* TiSi2 (space group Cmcm), cleavage on the (001) plane, C49 structure, axes a < c < b, cut between atomic planes 1.78 Å apart, with Ti and Si outermost on both sides: RPBE on rescaled r²SCAN geometries (remark: not checked against measurements) relaxed cleavage energy (sum over both faces, 1×1 cell) 2.79 J/m², rigid decohesion energy (sum over both surfaces, no relaxation) 3.04 J/m², σ<sub>max</sub> of the rigid traction–separation curve (estimated at the r²SCAN peak position) 31.1 GPa
* α-cristobalite SiO<sub>2</sub>(101) with a single-silanol density of 4.9 nm⁻², band of the Ru-N stretch of NH2 bonded to N and Ru (mixed with the skeletal bend at NH bonded to N and Ru; one mode per cell) at the reacting site after the step O-Ru(EtCp)* + N2H4 → O-Ru(NHNH2)* + EtCpH (earlier: Ru(EtCp)(dmpd) binds at O-H and loses dmpd as Hdmpd; dmpd = 2,4-dimethylpentadienyl), supercell cross-section 1.6 nm²: rev-vdW-DF2 (remark: the product may have lower forms) average length of the stretching bonds 2.072 Å
* polar orthorhombic HfO<sub>2</sub> (space group Pca2<sub>1</sub>, #29), Ti-on-Hf substitution paired with a Zr-on-Hf substitution (Ti<sub>Hf</sub>–Zr<sub>Hf</sub>), charge -2, spin 1, about C1 symmetry, nucleus: Ti with 7 O at 2.15 to 2.40 Å, part of the defect and with the most spin: r²SCAN on HSE06 geometries (remark: transition-metal guests' couplings missed their lab check; much of the isotropic part may be the PAW potential's error; the electron may be partly the host's own; the orbital term is left out, and may be large; in a test radical the isotropic part was over 25% off the all-electron value) isotropic hyperfine parameter a for ⁴⁷Ti 20.4 MHz
* coherent epitaxial film of Al<sub>0.25</sub>Ga<sub>0.75</sub>N on the (0001) surface of GaN, N atom (bonded to 4 Ga at 1.86 to 2.01 Å; 3.2 Å from the defect's centre; 4.2 Å into the GaN from the interface at the Ga face (0001) of GaN) at an N vacancy (charge +3; 4.2 Å into the GaN from the interface at the Ga face (0001) of GaN) in a stack: PBEsol ΔSCF on HSE06 geometries (remark: atoms' shifts narrowly missed their lab check; one small model of the interface; the alloy is an ordered stand-in) ΔE<sub>B</sub>(N 1s) with respect to the mean E<sub>B</sub> inside the GaN without the defect 1.15 eV, initial-state contribution to the N 1s core-level shift relative to the mean line position inside defect-free GaN 1.28 eV, screening part of ΔBE(N 1s) vs. avg. BE inside defect-free GaN -0.13 eV
* In<sub>2</sub>O<sub>3</sub>(111) (bixbyite, clean surface), surface In atom (bonded to 5 O, and to Br of the adsorbate; 0.9 Å below the adsorbate-free surface's top heavy atom; one of 2 alike) beside reacted HBr (split into Br (on In) and H (on O)), coverage = 0.56/nm2: PBEsol ΔSCF on r²SCAN+rVV10 geometries (remark: its lab check passed, but had no case like this; its calibration, in a metal, may not carry over; other products may be lower) In 3d5/2 binding energy (referenced to the vacuum level of the adsorbate-free surface, calibrated to one measured line) 449.53 eV
* Mn at the grain boundary of a Σ13 (510)[001] symmetric tilt bicrystal of bcc Mo, substitutional solute on the Mo site, 3.95 atoms nm⁻²: PBEsol + Landauer transport (remark: the same calculation in r2SCAN missed its lab check on pure metals' clean boundaries; the functionals differ widely on the added resistance; what a magnetic solute adds depends strongly on the functional; the functionals differ on the solute's moment; may not be converged; its magnetic state is unsure) ΔRA relative to the clean boundary 0.067 fΩ m², area-normalized resistance 0.627 fΩ m², electron reflection coefficient R (mean) 44.4 %, Landauer–Büttiker conductance per unit area 0.7076 ×10¹⁵ S/m²
* amorphous Ga-Zn oxide (Ga:Zn = 2:1), O atom (bonded to 3 Ga at 1.85 to 1.93 Å), defect-free, quenched sample 4: HSE06 on r²SCAN geometries (remark: such values missed their lab check; a learned potential made the glass) ¹⁷O C_Q 5.30 MHz
* TiBr4 adsorbed on Al-terminated Al3Ti(110) precovered with 7.1 CH3 per nm², 1.4 nm² cell: optB88-vdW//rev-vdW-DF2 (remark: the layer has a lower arrangement that the search missed; the search may have missed a lower arrangement of the layer; the layer is metastable; a rough estimate, and no saddle) molecular penetration barrier of the covering layer, gas-phase reference 1.14 eV
* iridium thermal ALD on the Ir(111) surface by alternating Ir(CH<sub>2</sub>CHCH<sub>2</sub>)(CO)<sub>3</sub> and O<sub>3</sub> pulses, doses: 10 Pa for 2 s then 100 Pa for 10 s, with 5 s purges: a mean-field microkinetic model on r²SCAN+rVV10//rev-vdW-DF2 (worse than guessing on published processes) (remark: this model missed its lab check; the model has no sink for the precursor's carbon, so any that stays limits growth; saturation is unsure, as dense layers rebuild the surface; the window has gaps) lowest deposition temperature within the ALD window, scanned from 50 to 400 °C 50 °C
* excess Fe atom dissolved in methylated organosilicate (SiCOH), one –CH3 per Si, q = -1, midgap Fermi level, mean over the most stable site in each supercell: HSE06 on r²SCAN geometries (remark: not checked against measurements; the glass is a bond-switching model) E<sub>sol</sub> (ref. free Fe atom) 1.56 eV
* surface step Al(C<sub>2</sub>H<sub>5</sub>)<sub>3</sub>(ads) → Al(C<sub>2</sub>H<sub>5</sub>)<sub>2</sub>(ads) + C<sub>2</sub>H<sub>5</sub>(ads) on Al/Rh-terminated RhAl(110) with a preadsorbed CH<sub>2</sub>CHCH<sub>2</sub> coverage of 3.0 nm⁻², cell cross-section 1.01 nm^2: harmonic transition-state theory on r²SCAN+rVV10//rev-vdW-DF2 (remark: the same calculation in rev-vdW-DF2 missed its lab check on clean surfaces' barriers; the barrier may be too high, as the path starts above the reactants' lowest state; no saddle was found on the path; may be too fast, as any rise to the separated fragments isn't counted) log10(reaction probability per collision from the gas) at 300 °C, site blocking by the layer ignored -0.2
* hydroxylated monoclinic ZrO2(001), with 7.5 bridging OH per nm², after replacing 1.9 OH per nm² by Cl, 1.07 nm² cell: r²SCAN+rVV10 number of broken back bonds per cell 0
* H-Ge(111) surface with each top Ge atom singly terminated, etch step (*Ge)GeHCl2 → *GeCl + GeHCl(g) (GeHCl leaving), supercell cross-section 1.25 nm²: RPBE//r²SCAN+rVV10 (remark: not checked against measurements) energy of reaction to the adsorbed products, before desorption 0.97 eV
* substitutional Zr on the Pt site in freestanding 1T-PtSe<sub>2</sub> monolayer: dielectric-dependent range-separated hybrid r²SCAN (remark: a charge is only barely stable) equilibrium charge state at midgap 0.00 e, highest stable charge state 1 e, smallest stable q (signed) -1 e
* cubic SrTiO3 (space group Pm-3m), interstitial Mo: r²SCAN with HSE06 band edges (remark: a lower state may be missing; less sure for a partly filled d or f shell; the host's gap is unsure) (5+/4+) charge transition level above the VBM 1.96 eV, (5+/4+) charge transition level below the CBM 1.37 eV, (4+/2+) charge transition level below the CBM 0.67 eV
* SiH<sub>2</sub>CH<sub>3</sub> on CH<sub>3</sub>O-covered, Si-terminated NbSi<sub>2</sub>(10-12) (CH<sub>3</sub>O coverage 7.8 nm⁻²), cell cross-section 1.53 nm^2: rev-vdW-DF2 (remark: this method missed its lab check on clean surfaces; the surface itself rearranges; an adsorbed state may be short-lived) reaction energy to form it from the gases CH<sub>4</sub>, SiH<sub>4</sub> and H<sub>2</sub> 0.56 eV, coverage-induced change in adsorption energy from the clean surface (positive if weaker) 1.41 eV